Simulation summary

compound & symmetry & system & theory & result \\
\hline
PdCuS₂ & Pmna, no. 53 & - & PBEsol & lowest optical phonon at the zone centre (negative if imaginary) 30.07 cm⁻¹; electron-phonon coupling constant λ 0.235; electrons' mean free path at 300 K 8.823 nm \\
MgBiSbF₁₂ & P1, no. 1 & - & HSE06+D3(BJ) & bulk modulus 19 GPa \\
Mg₃Cd₂ZnSe₆ & P3m1, no. 156 & - & LDA & calculated band gap 0.89 eV \\
BeCd3Te4 & I-42m & - & N12 & volume 30.8 Å³/atom \\
MgYScPt₂ & I4̄m2, no. 119 & - & N12-SX & calculated band gap 0.00 eV \\
ordered Hf₀.₅Ti₁.₅SnC₃ & P3m1, no. 156 & - & PET-MAD-S 1.6+D3(BJ) (machine-learned potential) & lowest optical phonon at the zone centre (negative if imaginary) 52.83 cm⁻¹; mean lattice thermal conductivity at 300 K 47.55 W/(m K); lattice thermal conductivity across the c axis at 300 K 61.09 W/(m K); lattice thermal conductivity along the c axis at 300 K 20.45 W/(m K); mean lattice thermal conductivity at 300 K with a single isotope of each element 55.73 W/(m K) \\
KZnP & P-6m2 & - & r²SCAN & energy of formation -0.58 eV/atom \\
delafossite CuInO2 & R-3m & +2.4% shear strain between [11-20] and [1-100] & HSE06 & lowest optical phonon at the zone centre (negative if imaginary) 125.5 cm⁻¹ \\